crystal  space group  method  DOS at E<sub>F</sub> [per eV per atom]
ZnFeCa<sub>2</sub>N  P4/mmm  r2SCAN  0.42
In<sub>4</sub>Ag<sub>3</sub>PdBa<sub>2</sub>  P-4m2  r2SCAN  0.57
CuNi<sub>3</sub>  Pmmn  r2SCAN  0.86
LiPd2Sn2  P-3m1  r2SCAN  0.26
La5AgSi2  I4/mcm  r2SCAN  0.93
La<sub>3</sub>BC<sub>2</sub>F<sub>2</sub>  Pnma  r2SCAN  0.20
IrCoV  P6<sub>3</sub>/mmc  r2SCAN  0.42
Y<sub>2</sub>LaAs<sub>3</sub>  Immm  r²SCAN+rVV10  0.068